Computed values

1. sodium selenide (Na2Se3) in Cmc21, no. 36: r2SCANh calculated band gap 1.3 eV
2. S2Se2SnV in P3m1, no. 156: GGA-PBEsol calculated band gap 0.0 eV